DFT results

Compound	Symmetry	System	Theory	Remark	Result
α-quartz SiO2	P3221	Cr on Si's site, charge -1, spin 3/2, about C2 symmetry, nucleus: O with 1 Si at 1.58 Å and 1 Cr at 1.83 Å, 1.83 Å from the atom with the most spin, mean of 2 alike	r²SCAN on HSE06 geometries	in a test radical the isotropic part was over 25% off the all-electron value	isotropic ¹⁷O hyperfine coupling a -1.27 MHz; axial ¹⁷O hyperfine coupling b (A∥ = a + 2b) 1.85 MHz
alpha-aluminum oxide	-	C–O defect pair (C_Al–O_i), charge 0, spin 1/2, about C1 symmetry, nucleus: O with 4 Al at 1.82 to 2.08 Å, 2.23 Å from the atom with the most spin	PBEsol on HSE06 geometries	this charge is never the stable one	isotropic ¹⁷O hyperfine coupling a -20.4 MHz; axial ¹⁷O hyperfine coupling b (A∥ = a + 2b) -11.0 MHz; quadrupole coupling eQVzz/h of ¹⁷O -1.88 MHz; net spin on the atom (in its Voronoi cell) 0.065 electrons